DFT results

Formula & Space group & Case & Theory & Remark & Result \\
\hline
CuHf6As2 & P-62m & (10-10) facet, 12.7 Å thin film & HSE06 & - & near-Fermi-level density of states (DOS, window half-width ≈ 0.2 eV) 0.638 states/eV per atom \\
NiCoFe2 & Pmmm & - & vdW-DF2 & - & near-Fermi-level density of states (DOS, window half-width ≈ 0.2 eV) 0.945 states/eV per atom; mean carrier speed at the Fermi energy 3.085 10⁵ m/s; spin polarization near EF -58.03 %; maximum local spin moment 2.570 μ_B \\
PdNbHf & P4/nmm & (100) facet, 8.5 Å thin film & PBEsol & - & near-Fermi-level density of states (DOS, window half-width ≈ 0.2 eV) 0.841 states/eV per atom \\
PtSc6Se5 & C2/m & (010) facet, 11.5 Å thin film & PBEsol & - & near-Fermi-level density of states (DOS, window half-width ≈ 0.2 eV) 0.477 states/eV per atom \\
CsCl-type RuHf & - & (110) facet, 18.1 Å thin film & r2SCAN & - & near-Fermi-level density of states (DOS, window half-width ≈ 0.2 eV) 0.406 states/eV per atom \\
Co3Fe & I4/mmm & (100) facet, 8.7 Å thin film & r2SCAN & - & near-Fermi-level density of states (DOS, window half-width ≈ 0.2 eV) 0.711 states/eV per atom; spin polarization near EF -54.00 %; maximum local spin moment 3.164 μ_B \\
CuAg2Co2 & - & (001) film, around 11 Å in thickness, indices relative to the ordered structure's axes, outermost Ag exchanged for In & HSE06 & - & near-Fermi-level density of states (DOS, window half-width ≈ 0.2 eV) 0.218 states/eV per atom; spin polarization near EF 2.44 %; maximum local spin moment 2.191 μ_B \\
Mo2WTaP4 & P3m1 & - & r2SCAN & - & near-Fermi-level density of states (DOS, window half-width ≈ 0.2 eV) 0.393 states/eV per atom \\
Cu2LaF6 & C2/m & (110) facet, 11.1 Å thin film & r2SCAN & - & near-Fermi-level density of states (DOS, window half-width ≈ 0.2 eV) 0.431 states/eV per atom; spin polarization near EF -100 %; maximum local spin moment 0.452 μ_B \\
IrWO4 & Cmmm & (010) facet, 10.0 Å thin film & PBEsol & - & near-Fermi-level density of states (DOS, window half-width ≈ 0.2 eV) 0.430 states/eV per atom \\
SnRuLa & - & (001) film, around 10 Å in thickness, indices relative to the ordered structure's axes, outermost La exchanged for Ce & PBEsol & - & near-Fermi-level density of states (DOS, window half-width ≈ 0.2 eV) 1.128 states/eV per atom \\
Sr6GeN2 & C2/m & (010) surface, 5.3 Å film & PBEsol & - & near-Fermi-level density of states (DOS, window half-width ≈ 0.2 eV) 0.469 states/eV per atom \\
RhBaGe3 & I4mm & (100) facet, 4.5 Å thin film & r2SCAN & - & near-Fermi-level density of states (DOS, window half-width ≈ 0.2 eV) 0.660 states/eV per atom \\
Zn4Al & R-3m & (10-11) surface, 9.6 Å film & PBEsol & doubtful & near-Fermi-level density of states (DOS, window half-width ≈ 0.2 eV) 0.302 states/eV per atom \\
AlAu2Hf & P63/mmc & - & PBEsol & - & near-Fermi-level density of states (DOS, window half-width ≈ 0.2 eV) 0.433 states/eV per atom; polycrystalline shear modulus in the Voigt-Reuss-Hill approximation 55.99 GPa; Hill-averaged Young's modulus 150.2 GPa; C11 229.3 GPa; C12 132.6 GPa; C13 111.2 GPa \\
CoZr2Sc & Pnma & (100) facet, 15.4 Å thin film & BEEF-vdW & - & near-Fermi-level density of states (DOS, window half-width ≈ 0.2 eV) 1.280 states/eV per atom \\